According to r2SCAN, the (10-10) surface of TiNbMo4Ru2 (R-3m) (6.4 Å film) has a density of states N(E) averaged over approximately E<sub>F</sub> ± 0.2 eV of 0.917 states/eV per atom.

At the HSE06+D3(BJ) level, the hafnium telluride HfTe (No. 129) shows a density of states N(E) averaged over approximately E<sub>F</sub> ± 0.2 eV of 0.517 states/eV per atom and a Fermi-surface average of v<sub>F</sub> of 3.798 10⁵ m/s.

According to HSEsol, the (010) surface of Au4CuGa2 (Pbam) (12.0 Å film) has a density of states N(E) averaged over approximately E<sub>F</sub> ± 0.2 eV of 0.315 states/eV per atom.

According to HSE06, a (100)-oriented surface of Ba<sub>5</sub>Mg intermetallic (No. 12) (6.8 Å film) has a density of states N(E) averaged over approximately E<sub>F</sub> ± 0.2 eV of 1.656 states/eV per atom.